First-principles data

Sr<sub>2</sub>LaNbO<sub>6</sub> in C2/m, monoclinic by HSE06 -> average distance from the La site to its 6 nearest neighbors 2.380 angstrom
La<sub>2</sub>S<sub>3</sub> in C2/m, monoclinic by r²SCAN -> average distance from the La site to its 6 nearest neighbors 2.914 angstrom
LaWN<sub>3</sub> in Pm, monoclinic by PBEsol -> average distance from the La site to its 6 nearest neighbors 2.664 angstrom
Na<sub>2</sub>AcLaSe<sub>4</sub> in P2/m, monoclinic by r²SCAN -> average distance from the La site to its 6 nearest neighbors 3.037 angstrom